Calculated properties

Calculations on Ta4IrCu3 [Pmmm] (+2.25% uniaxial strain along [010]) with HSE06 yield a volume of 15 Å³/atom.